crystal & symmetry & system & method & remark & result \\
\hline
Al3Sc & Pm-3m & Cd on Al's site & DFT-r2SCAN & not checked against measurements & dissolution energy of Cd with elemental bulk Cd and Al as reference states 0.43 eV \\
Ta$_{5}$N$_{6}$ & P6$_{3}$/mcm & fluorine interstitial, ground-state configuration, F adjacent to 6 N and 2 Ta, for HF reacting to give dissolved F and free H$_{2}$ & DFT-r2SCAN & not checked against measurements; the real crystal is probably full of vacancies, unlike this ideal one & heat of solution without zero-point correction 2.50 eV; zero-point-corrected energy of solution ΔE$_{sol}$ 2.45 eV \\